Computed values

When a (110)-oriented slab of Ru2AuAl3 (around 11 Å in thickness, indices relative to the ordered structure's axes, outermost Al exchanged for Mg) is calculated with GGA-PBEsol, the near-Fermi-level density of states (DOS, window half-width ≈ 0.2 eV) is 0.757 states/eV per atom.

When Cd substituting for Ag in Cs3K2AgSb2 (R-3m) (1 in 4) is calculated with HSE (remark: doubtful), the total spin moment per cell is 1 μ_B.

When monoclinic ordered Mg0.5Cd0.5Te (Cm) is calculated with MACE-MPA-0+D3(BJ) (machine-learned potential), the VRH shear modulus G is 11.26 GPa, the Hill-averaged Young's modulus is 30.82 GPa, the ν (Hill average) is 0.369, the longitudinal sound velocity vl (polycrystalline) is 3.372 km s⁻¹, the S-wave velocity of the polycrystalline material is 1.535 km s⁻¹ and the Debye temperature from elastic constants is 158.9 K.

When a Sc_{W} center in triclinic CuWO4 (P-1) (site fraction 1/4) is calculated with GGA-PBEsol (remark: not the ground state; doubtful), the substitutional energy is 1.0 eV.

When the (010) surface of orthorhombic Ru3CuAl8 (Immm) (4.2 Å thick) is calculated with GGA-PBEsol, the near-Fermi-level density of states (DOS, window half-width ≈ 0.2 eV) is 0.582 states/eV per atom.

We ran HSE on the (010) surface of orthorhombic Ta2NbP (Cmcm) (9.6 Å thick) and found that its near-Fermi-level density of states (DOS, window half-width ≈ 0.2 eV) is 0.572 states/eV per atom.

When the (110) surface of cubic Cs2KRhF6 (Fm-3m) (6.4 Å thick) is calculated with GGA-PBEsol, the EA is 2.2 eV.

When a neutral Vac_{V} center in scheelite-type ScVO4 (I41/a) (24-atom cell, chemical potentials of the pure elements) is calculated with HSE (remark: doubtful: it includes the strain energy of another functional's geometry), the formation energy E_f is 16.3 eV.

We ran r2SCAN+D4 on a Te_{I} center (site 3 of 4) in triclinic HgI2Cl (P1) (site fraction 1/16) (remark: doubtful: it includes the strain energy of another functional's geometry) and found that its substitutional energy is 1.3 eV.

We ran HSE on a Sb_{Te} center in tetragonal Ga2Se2Te (I41md) (site fraction 1/6) and found that its substitutional energy is 1.3 eV.

We ran HSE on the (010) surface of Pb2Cd2S3Te (Cm) (4.1 Å film) and found that its ionisation energy is 5.8 eV.

We ran RS-DDH on a neutral O_{i} center in monazite-type CaSO4 (P21/c) (supercell of 24 atoms) and found that its calculated widest band gap in the vicinity of the Fermi level is 9.462 eV and its calculated HOMO-LUMO energy gap ΔEHL is 9.462 eV.

We ran HSE on the (110) surface of cubic CaAuAgIn (F-43m) (9.8 Å thick) and found that its calculated electronic band gap is 0.0 eV.

When a neutral V_{Ba} center in trigonal Ba2LaFe3O9 (P-3m1) (supercell of 45 atoms) is calculated with r²SCAN, the near-Fermi-level density of states (DOS, window half-width ≈ 0.4 eV) is 0.166 states/eV per atom, the spin polarisation of the electronic states near the Fermi level is 34.51 %, the total spin moment per cell is 36.95 μ_B and the largest local spin magnetic moment μ_spin is 3.539 μ_B.

When a neutral V_{Ti} center (site 2 of 3) in tetragonal HfNbTi3C5 (I4mm) (supercell of 50 atoms) is calculated with r2SCAN+D3(BJ), the near-Fermi-level density of states (DOS, window half-width ≈ 0.4 eV) is 0.229 states/eV per atom.

When rhombohedral Cu2TeCl6 (R-3) is calculated with SevenNet-0+D3(BJ) (machine-learned potential), the atomic volume is 24 Å³ per atom.